Formula; Case; Theory; Remark; Result
dissociation of SnF2Br into SnF2 and Br in the gas phase; -; CCSD(T)//ωB97X-D3(BJ); not checked against measurements; BDE at 0 K 0.99 eV
Si(100)-(2×1) slab fully Cl-capped at the dimers, one Cl per dimer atom; "etch step (*Si)SiCl3 → *SiCl + SiCl2(g) (SiCl2 leaving; once the site has reacted with 2 HCl), 1.18 nm² cell"; HSE06-D3(BJ)//r²SCAN+rVV10; "not checked against measurements; includes the strain of a crowded layer"; ΔE to the adsorbed final state, prior to desorption 0.98 eV